Simulation summary

[SevenNet-0 (machine-learned potential)] ZrO₂ (zirconium dioxide) in I4/m: E_f = -3.27 eV per atom [experiment: ZrO2 (phase not stated): formation enthalpy -1097 kJ/mol (298 K)]
[SevenNet-l3i5 (machine-learned potential)] Ca₃Ga in Fm-3m: compression modulus = 26 GPa
[rev-vdW-DF2] SnPtS4 in P2/m: theoretical density = 5.920 g/cm3, avg. NN distance rNN = 2.439 angstrom, cell length a = 5.424 angstrom, b-axis lattice constant = 3.642 angstrom, lattice parameter c = 6.278 angstrom, ∠(a, c) of the conventional cell = 90.84 degrees
[PET-MAD-S 1.6 (machine-learned potential)] GeC (germanium carbide), nanosheet, +1.6% uniaxial strain along the shortest lattice vector, other dimensions fixed: strain energy Es = 5.889 meV atom⁻¹, uniaxial membrane stress (negative in compression) = 2.551 N/m
[GW (G0W0 from PBE)] ordered CsBr₀.₇₅Cl₀.₂₅ in Im-3m: calculated energy band gap = 7.07 eV
[r2SCAN meta-GGA] Ba2VGe2O8 in P4bm: magnetization M = 0.08 μB/atom
[PET-OMat-S (machine-learned potential)] RuPdNi2Ge4 in Pm, -2.25% biaxial strain in the (001) plane: cell volume per atom = 14.5 Å^3/atom
[DFT (PBEsol)] InGa₂ScN₄ in P3m1, +1% strain applied along the [0001] axis (remark: doubtful): low-frequency dielectric constant = 12.3
[MACE-MPA-0+D3(BJ) (machine-learned potential)] ordered GaTe₀.₅Se₀.₅ in P-3m1, (0001) in-plane biaxial strain of +2%, no out-of-plane cell relaxation: strain energy Es = 6.011 meV atom⁻¹, average in-plane stress (σxx + σyy)/2 (tensile > 0) = 1.705 GPa
[PET-OMAD-S (machine-learned potential)] YScAl₂N₄ in Pmm2, -1.5% strain applied along the [100] axis: strain energy Es = 3.371 meV atom⁻¹, uniaxial stress σ (positive in tension) = -6.544 GPa
[DFT (PBE)] Ca₂Si₃C in R32, +2.4% strain applied along the [1-100] axis: cell length a = 8.484 angstrom, lattice parameter c = 10.65 angstrom, theoretical density = 2.699 g/cm3, avg. NN distance rNN = 2.306 angstrom, minimum first-shell distance around Si = 1.971 angstrom, d_max from Si to its first coordination shell = 1.979 angstrom
[GFN1-xTB (tight binding)] GeSiC2 in P3m1, +3.6% biaxial strain in the (11-20) plane, other dimensions held: strain energy Es = 40.67 meV atom⁻¹, average in-plane stress (σxx + σyy)/2 (tensile > 0) = 14.16 GPa
[WC] Co₅Cu in P-3m1, -0.8% (0001) biaxial strain: magnetization M = 1.34 μB/atom
[GFN1-xTB (tight binding)] C (carbon) in R-3m, -0.5% strain applied along the [1-100] axis: strain energy Es = 0.715 meV atom⁻¹, uniaxial stress σ (positive in tension) = -5.294 GPa
[r2SCAN meta-GGA] cubic La2O3 in Ia-3: cell length a = 11.38 angstrom, theoretical density = 5.875 g/cm3, avg. NN distance rNN = 2.420 angstrom, minimum first-shell distance around La = 2.417 angstrom, d_max from La to its first coordination shell = 2.502 angstrom [experiment: a = 11.42 Å (cubic, Mn2O3 type), density 5.898 g/cm³ (cubic)]
[DFT-LDA] Ga₄PN₃ in P-43m: Vickers hardness (empirical model) = 12.85 GPa, polycrystalline longitudinal sound velocity = 6.931 km/s, polycrystalline shear wave velocity = 3.886 km/s, Debye temperature derived from elastic moduli = 548.1 K